SrBaRu2O6 (Fm-3m) (-1.5% biaxial strain in the (001) plane) was studied in GGA-PBE, where its density of states within about 0.2 eV of the Fermi level equals 0.526 states/eV per atom, its spin polarisation near the Fermi level equals 3.88 %, its energy relative to the unstrained cell equals 6.780 meV/atom and its mean in-plane stress, positive in tension equals -5.134 GPa.